Computed values

Nb5Te4 (space group I4/m), (110) surface, 14.5 Å film by HSE06 (remark: doubtful: it includes the strain energy of another functional's geometry) => surface energy per unit area 0.4 J/m²
TaHf2C2N (space group P3m1) by HSE12s => N(E) within ~0.2 eV of EF 0.215 states/eV per atom